Computed values

Formula  Symmetry  Method  Theoretical density [g cm⁻³]  Formation energy ΔE$_{cp}$ relative to the most competing phases [meV/atom]  Cohesive energy E$_{c}$ [eV per atom]  measured
orthorhombic Ca$_{3}$P$_{2}$  Pnma, orthorhombic  r2SCAN meta-GGA  2.39  28  3.91  Ca3P2 (phase not stated): density 2.51 g/cm³